r2SCAN (VASP) predicts that Tl on Ge's site at the extrinsic stacking fault on (111) in Ge in Fd-3m (charge -1) has a Bader charge of Tl at the site nearest the fault plane of 0.0 e, a minimum Tl–Ge separation for the site nearest the fault plane of 2.581 Å, a distance of the Tl atom from its nominal position when occupying the site nearest the fault plane of 0.00 Å, a Bader charge on Tl in the bulk-like region far from the fault of 0.0 e, a minimum Tl–Ge distance far from the fault plane of 2.583 Å and an off-center displacement of Tl far from the fault of 0.00 Å.